r²SCAN+rVV10 run on Cs4 H6 Pt1 (space group Im-3m, no. 229) finished: unscreened Drude plasma energy = 1.85 eV, lowest-energy plasmon = 1.10 eV, width of the transparent region above the plasmon frequency = 0.00 eV, Q_LSP (−ε′/ε″) at 633 nm = 0.04, percentage of solar radiation absorbed by an opaque slab = 78 %, T_vis of a 10 nm film = 95 %
r2SCAN run on Au2 Mg1 Y3 (space group P4/mmm, no. 123) finished: unscreened Drude plasma energy = 4.15 eV, lowest principal unscreened plasma frequency = 3.93 eV, lowest-energy plasmon = 11.68 eV, Q_LSP (−ε′/ε″) at 633 nm = 0.44, percentage of solar radiation absorbed by an opaque slab = 41 %, T_vis of a 10 nm film = 40 %
r²SCAN+rVV10 run on Ge1 P3 Te3 Y8 (space group R-3m, no. 166) finished: unscreened Drude plasma energy = 2.88 eV, lowest principal unscreened plasma frequency = 2.03 eV, lowest-energy plasmon = 15.70 eV, percentage of solar radiation absorbed by an opaque slab = 63 %, T_vis of a 10 nm film = 53 %, hyperbolic window width = 0.00 eV
r2SCAN run on Sn2PSe (space group R-3m) finished: unscreened Drude plasma energy = 5.94 eV, lowest principal unscreened plasma frequency = 5.61 eV, lowest-energy plasmon = 1.14 eV, width of the transparent region above the plasmon frequency = 0.08 eV, percentage of solar radiation absorbed by an opaque slab = 37 %, T_vis of a 10 nm film = 8 %
r2SCAN run on Mg5PdIn4 (space group P4/mmm) finished: unscreened Drude plasma energy = 7.82 eV, lowest principal unscreened plasma frequency = 6.47 eV, lowest-energy plasmon = 11.69 eV, Q_LSP (−ε′/ε″) at 633 nm = 1.4, percentage of solar radiation absorbed by an opaque slab = 16 %, T_vis of a 10 nm film = 19 %
r2SCAN run on Al1 Pd1 Ru1 Zn1 (space group F-43m, no. 216) finished: unscreened Drude plasma energy = 5.71 eV, lowest-energy plasmon = 19.66 eV, Q_LSP (−ε′/ε″) at 633 nm = 0.00, percentage of solar radiation absorbed by an opaque slab = 43 %, T_vis of a 10 nm film = 28 %, average interband ε₂ between 800 and 2500 nm = 18
r2SCAN run on Au2 Ca3 Zn1 (space group P4/mmm, no. 123) finished: unscreened Drude plasma energy = 6.26 eV, lowest-energy plasmon = 10.86 eV, Q_LSP (−ε′/ε″) at 633 nm = 1.9, percentage of solar radiation absorbed by an opaque slab = 28 %, T_vis of a 10 nm film = 62 %, hyperbolic window width = 0.00 eV
r2SCAN run on Ir6 O18 Sr5 (space group Im-3, no. 204) finished: unscreened Drude plasma energy = 0.84 eV, lowest-energy plasmon = 23.99 eV, percentage of solar radiation absorbed by an opaque slab = 73 %, T_vis of a 10 nm film = 81 %, average interband ε₂ between 800 and 2500 nm = 11
r2SCAN run on Co1 Ti5 (space group Cmcm, no. 63) finished: unscreened Drude plasma energy = 2.56 eV, lowest principal unscreened plasma frequency = 2.24 eV, lowest-energy plasmon = 16.80 eV, Q_LSP (−ε′/ε″) at 633 nm = 0.07, percentage of solar radiation absorbed by an opaque slab = 40 %, T_vis of a 10 nm film = 20 %
r2SCAN run on Al2 Sn2 Sr1 (space group P-3m1, no. 164) finished: unscreened Drude plasma energy = 1.85 eV, lowest principal unscreened plasma frequency = 1.24 eV, lowest-energy plasmon = 12.66 eV, percentage of solar radiation absorbed by an opaque slab = 54 %, T_vis of a 10 nm film = 19 %, hyperbolic window width = 0.00 eV
r2SCAN run on Ba2 Ca1 Zn6 (space group P6/mmm, no. 191) finished: unscreened Drude plasma energy = 4.52 eV, lowest principal unscreened plasma frequency = 4.40 eV, lowest-energy plasmon = 9.91 eV, Q_LSP (−ε′/ε″) at 633 nm = 1.4, percentage of solar radiation absorbed by an opaque slab = 29 %, T_vis of a 10 nm film = 48 %
r2SCAN run on Cu1 Pt14 Ta1 (space group P4/mmm, no. 123) finished: unscreened Drude plasma energy = 4.69 eV, lowest principal unscreened plasma frequency = 4.12 eV, Q_LSP (−ε′/ε″) at 633 nm = 0.49, percentage of solar radiation absorbed by an opaque slab = 27 %, T_vis of a 10 nm film = 14 %, hyperbolic window width = 0.00 eV
r2SCAN run on Ag1 Ga1 Mg2 (space group P4/mmm, no. 123) finished: unscreened Drude plasma energy = 8.24 eV, lowest principal unscreened plasma frequency = 7.49 eV, lowest-energy plasmon = 11.17 eV, Q_LSP (−ε′/ε″) at 633 nm = 2.6, percentage of solar radiation absorbed by an opaque slab = 16 %, T_vis of a 10 nm film = 27 %
r2SCAN run on Hf2 Ir1 Rh1 (space group Cmcm, no. 63) finished: unscreened Drude plasma energy = 3.67 eV, lowest principal unscreened plasma frequency = 1.86 eV, lowest-energy plasmon = 13.03 eV, percentage of solar radiation absorbed by an opaque slab = 45 %, T_vis of a 10 nm film = 25 %, hyperbolic window width = 0.00 eV
r2SCAN run on V1 Zn1 (space group Cmme, no. 67) finished: unscreened Drude plasma energy = 4.77 eV, lowest principal unscreened plasma frequency = 3.69 eV, lowest-energy plasmon = 15.52 eV, percentage of solar radiation absorbed by an opaque slab = 40 %, T_vis of a 10 nm film = 16 %, hyperbolic window width = 0.00 eV
r2SCAN run on Cu2 Pd9 Zr1 (space group P4/mmm, no. 123) finished: unscreened Drude plasma energy = 3.73 eV, lowest principal unscreened plasma frequency = 3.58 eV, lowest-energy plasmon = 8.50 eV, Q_LSP (−ε′/ε″) at 633 nm = 0.26, percentage of solar radiation absorbed by an opaque slab = 35 %, T_vis of a 10 nm film = 20 %